We ran r2SCAN+rVV10 on a neutral vacant Se site (Va_Se) in ordered InTe0.5Se0.5 [P-6m2] (Se-rich limit) and found that its defect formation enthalpy ΔH_f is 2.97 eV. When a neutral vacant Er site (Va_Er) in Hg2Er3Li [Cmmm] (4j site at (0, 0.17, 0.5), Er-rich conditions) is calculated with r2SCAN, the defect formation enthalpy ΔH_f is 1.67 eV. We ran r2SCAN on a neutral vacant Co site (Va_Co) in Co2ErSi2 [I4/mmm] (Co-rich limit) and found that its defect formation enthalpy ΔH_f is 1.68 eV. We ran r2SCAN on a neutral Ni vacancy in L12 MnNi3 [Pm-3m] (Ni-rich) and found that its defect formation enthalpy ΔH_f is 2.09 eV. We ran r2SCAN on a neutral Ni vacancy in V3Ni [Pm-3n] (Ni-rich) and found that its defect formation enthalpy ΔH_f is 3.55 eV. We ran r2SCAN on a neutral vacant Cu site (Va_Cu) in 2H-AlCuO2 (Cu-rich limit) and found that its defect formation enthalpy ΔH_f is 1.13 eV. We ran r2SCAN on a neutral vacant Al site (Va_Al) in ordered Sc0.25Al0.75N [Cm] (lattice site 2a (0.75 0 0.42), μ_Al at the Al-rich limit) and found that its defect formation enthalpy ΔH_f is 9.01 eV. When a neutral vacant N site (Va_N) in Sr2BN2Cl [Pnma] (4c position, (x, y, z) = (0.29, 0.25, 0.2), nitrogen-rich environment) is calculated with r2SCAN, the defect formation enthalpy ΔH_f is 4.07 eV. When a neutral vacant Bi site (Va_Bi) in Bi2Ca4O [I4/mmm] (Bi-rich limit) is calculated with r2SCAN+rVV10, the defect formation enthalpy ΔH_f is 4.09 eV. When a neutral vacant P site (Va_P) in PtYP [P-6m2] (P-rich limit) is calculated with r2SCAN, the defect formation enthalpy ΔH_f is 3.39 eV. We ran r2SCAN+rVV10 on a neutral vacant F site (Va_F) in NaSbF4 [P21/c] (in the fluorine-rich limit, 4e position at fractional coordinates 0.26, 0.6, 0.16) and found that its defect formation enthalpy ΔH_f is 4.98 eV. We ran r2SCAN on a neutral vacant Li site (Va_Li) in LiN3 [C2/m] (Li-rich limit) and found that its defect formation enthalpy ΔH_f is 2.44 eV. We ran r2SCAN+U on a neutral vacant vanadium site (Va_V) in V3Ca2O8 [C2/m] (4h site at (0, 0.27, 0.5), V-rich conditions) and found that its defect formation enthalpy ΔH_f is 4.33 eV. When a neutral vacant Ir site (Va_Ir) in IrO2 [P42/mnm] (Ir-rich limit) is calculated with r2SCAN, the defect formation enthalpy ΔH_f is 3.92 eV. When a neutral Sc vacancy in ScInO3 [R-3] (Sc-rich) is calculated with r2SCAN, the defect formation enthalpy ΔH_f is 14.06 eV. We ran r2SCAN on a neutral vacant O site (Va_O) in double perovskite NbDySr2O6 (in the oxygen-rich limit, 4e position at fractional coordinates 0.18, 0.02, 0.27) and found that its defect formation enthalpy ΔH_f is 6.87 eV. We ran r2SCAN+U on a neutral vacant O site (Va_O) in VY2O5 [C2/c] (Wyckoff site 8f, x = 0.19, y = 0.16, z = 0.67, O-rich chemical potential) and found that its defect formation enthalpy ΔH_f is 5.24 eV. When a neutral Au vacancy in η-AuSn4 [Ccce] (Au-rich) is calculated with r2SCAN, the defect formation enthalpy ΔH_f is 0.95 eV. We ran r2SCAN on a neutral vacant O site (Va_O) in Ta4Ag2O11 [R-3c] (12c position, (x, y, z) = (0, 0, 0.09), oxygen-rich environment) and found that its defect formation enthalpy ΔH_f is 4.77 eV. We ran r2SCAN on a neutral vacant Mg site (Va_Mg) in C14 Laves phase Mg2Ba (6h site at (0.84, 0.68, 0.25), Mg-rich conditions) and found that its defect formation enthalpy ΔH_f is 0.87 eV. We ran r2SCAN on a neutral Sb vacancy in Sr2GaSbO6 [I4/m] (Sb-rich) and found that its defect formation enthalpy ΔH_f is 10.74 eV. When a neutral vacant O site (Va_O) in CuBiOSe [P4/nmm] (O-rich limit) is calculated with r2SCAN, the defect formation enthalpy ΔH_f is 3.63 eV. When a neutral vacant Al site (Va_Al) in Al3Fe4 [I4/mmm] (in the aluminum-rich limit, 4e position at fractional coordinates 0, 0, 0.29) is calculated with r2SCAN, the defect formation enthalpy ΔH_f is 2.01 eV. We ran r2SCAN+rVV10 on a neutral vacant Mo site (Va_Mo) in Mo2ZrO8 [P-3m1] (Mo-rich limit) and found that its defect formation enthalpy ΔH_f is 11.85 eV.